Calculated properties

rev-vdW-DF2 gives CN adsorbed on Ir(211) a shortest bond from adsorbate C to surface Ir of 2.06 Å, a shortest bond from adsorbate N to surface Ir of 2.07 Å and a C-N bond length within the adsorbate of 1.34 Å.

rev-vdW-DF2 predicts that CCC adsorbed on the Al/Ir-terminated IrAl(110) surface has a shortest bond from adsorbate C to surface Ir of 1.86 Å and a C-C bond length within the adsorbate of 1.33 Å.